Computed values

| Compound | Space group | Method | Electron effective mass m* [mₑ] |
|---|---|---|---|
| 2H-InAgO<sub>2</sub> | P6<sub>3</sub>/mmc | r²SCAN-L | 0.30 |